Computed values

CaTm2O4 (Fd-3m); HSE06; density 6.95 g/cm³; energy above competing phases 30 meV/atom
Cs2LiNbTe4 (Fddd); r2SCAN+rVV10; density 4.47 g/cm³; energy above competing phases 5 meV/atom; cohesive energy 3.49 eV/atom
Ba2Ta2O7 (Cmcm); r²SCAN; density 7.64 g/cm³; energy above competing phases 14 meV/atom; cohesive energy 6.92 eV/atom
Y4Zr3O12 (P1); r²SCAN; density 5.48 g/cm³; energy above competing phases 7 meV/atom; cohesive energy 7.40 eV/atom
Ti2MnB2 (P4/mbm); r²SCAN; density 5.54 g/cm³; energy above competing phases -21 meV/atom; cohesive energy 5.74 eV/atom; states at Fermi level 0.26 per eV per atom
Au2HgIn2Sn (P-4m2); r²SCAN; density 10.86 g/cm³; energy above competing phases 24 meV/atom; cohesive energy 2.74 eV/atom; states at Fermi level 0.31 per eV per atom
CaY2Te4 (P2/m); r²SCAN; density 4.95 g/cm³; energy above competing phases 11 meV/atom; cohesive energy 4.52 eV/atom
Sc2IrIn (Fm-3m); r²SCAN; density 8.64 g/cm³; energy above competing phases 115 meV/atom; cohesive energy 5.12 eV/atom; states at Fermi level 0.48 per eV per atom
cubic BaTiO3; r²SCAN; density 6.08 g/cm³; energy above competing phases 9 meV/atom; cohesive energy 6.45 eV/atom [measured: density 6.02 g/cm³ (cubic)]
CuIn5Se8 (P-42m); r²SCAN; density 5.34 g/cm³; energy above competing phases -2 meV/atom; cohesive energy 3.23 eV/atom
SrGa2Te4 (Cccm); r²SCAN; density 5.18 g/cm³; energy above competing phases -20 meV/atom; cohesive energy 3.26 eV/atom
Na2CN2 (C2/m); r²SCAN; density 2.24 g/cm³; energy above competing phases -161 meV/atom; cohesive energy 4.45 eV/atom
Cu2ScTe3 (C2/m); r²SCAN; density 6.08 g/cm³; energy above competing phases 7 meV/atom; cohesive energy 3.75 eV/atom; states at Fermi level 0.39 per eV per atom
scheelite-type YAsO4 (I4_1/a); r²SCAN; density 5.41 g/cm³; energy above competing phases 7 meV/atom; cohesive energy 5.67 eV/atom [measured: YAsO4 (chernovite, I41/amd): density 4.866 g/cm³ (single crystal, calculated from X-ray cell)]
tetradymite (Bi2Te2S) (R-3m); r2SCAN+rVV10; density 7.34 g/cm³; energy above competing phases -11 meV/atom; cohesive energy 2.98 eV/atom [measured: density 7.3 g/cm³ (tetradymite, natural mineral)]
Cu3Sc3Te8 (R-3m); r²SCAN; density 5.76 g/cm³; energy above competing phases 90 meV/atom; cohesive energy 3.72 eV/atom; states at Fermi level 0.50 per eV per atom